Calculated properties

* CrMn3Te8 (R-3m, No. 166): r2SCAN+rVV10 elastic tensor component C11 64.2 GPa, elastic tensor component C12 19.4 GPa, elastic tensor component C13 19.2 GPa, elastic tensor component C33 39.1 GPa, elastic tensor component C44 6.7 GPa, elastic tensor component C14 -1.0 GPa